DFT results

C8H12N6NiO2S2 (P2_1/c, no. 14) by r2SCAN+rVV10 shifted to the HSE06 gap → direct absorption edge (α = 1 μm⁻¹) 5.52 eV, calculated optical absorption onset relative to Eg 0.24 eV, direct absorption edge (α = 10 μm⁻¹) 6.22 eV, coefficient of direct absorption for 589 nm light 0.00 per μm, ideal solar cell efficiency η (thickness L = 0.5 μm, direct absorption) 0.0 %
Yb5Ir3 (P4/ncc) by r2SCAN → number of electrons in occupied 5d states per Yb atom 1.8, centroid of the occupied Yb 5d PDOS (EF = 0) -2.41 eV, number of electrons in occupied 4f states per Yb atom 13.5, centroid of the occupied Yb 4f PDOS (EF = 0) -0.85 eV, number of electrons in occupied 5d states per Ir atom 8.2, centroid of the occupied Ir 5d PDOS (EF = 0) -2.23 eV
CrFe3Pd6 (P2_1/m, no. 11) by r2SCAN → magnetic moment 1.13 μB/atom
V6MnGa (Pm-3, no. 200) by r2SCAN → mean local plus induced spin moment per V atom 0.41 μB, mean local plus induced spin moment per Mn atom 2.31 μB